DFT results

Ca$_{3}$Ag$_{2}$Sn$_{2}$As$_{4}$ in #164 / rev-vdW-DF2 / cell volume per atom: 25 Å3/atom